{"formula": "Ga₅As₃Se₃", "sg": "Pmm2, No. 25", "xc": "r2SCAN meta-GGA", "volume [Å³/atom]": 24.1}
{"formula": "LuThNi₁₀", "sg": "Pmmm, No. 47", "xc": "r2SCAN meta-GGA", "maximum on-site magnetic moment [Bohr magnetons]": 0.51, "Js [T]": 0.24, "modulus of the electron spin polarization P(EF) [%]": 45, "magnetic energy difference ΔE = E_other − EFM (lowest-energy other order) [meV per magnetic atom]": 22}
{"formula": "Cu₂SiSe₃", "sg": "Cc, No. 9", "xc": "HSE06 hybrid DFT", "theoretical energy gap [eV]": 1.45}
{"formula": "Fe3Ge2", "sg": "R-3m", "case": "double counting: fixed, kelvin: 600", "xc": "r2SCAN+DMFT at 600 K with a fixed double counting, paramagnetic", "DMFT bandgap Eg in the PM phase [eV]": 0.0, "maximum single-axis long-lived local moment of the paramagnetic phase from DMFT [Bohr magnetons]": 1.31}